{"formula": "Ca5Pb3Zr8O24", "sg": "R3", "xc": "DFT (r2SCAN)", "magnetic moment per atom [Bohr magnetons per atom]": 0.0}
{"formula": "Hg2Zn3S5", "sg": "Imm2", "xc": "r²SCANh", "magnetic moment per atom [Bohr magnetons per atom]": 0.0}